First-principles data

Formula & Space group & System & Functional & Result \\
\hline
Pb3SnO4 & Pm & - & rev-vdW-DF2 & lattice constant a 5.574 Å; lattice constant b 4.675 Å; lattice constant c 5.914 Å; density 8.701 g/cm³; mean distance to the nearest neighbour 2.217 Å; β of the conventional cell 95.12 ° \\
Ag3Cu3Sn2 & Pmm2 & -2% biaxial strain in the (001) plane & LDA & density of states within about 0.2 eV of the Fermi level 0.261 states/eV per atom; mean in-plane stress, positive in tension -3.277 GPa \\
ScTaMn$_4$ & P-6m2 & +2.4% biaxial strain parallel to (0001) & PET-OMat-S (machine-learned potential) & energy relative to the unstrained cell 10.67 meV/atom; mean in-plane stress, positive in tension 5.010 GPa \\
Li2Co3TaO8 & R-3m & +2% uniaxial strain along [0001] & PBEsol & mean electron effective mass 1.33 m_e \\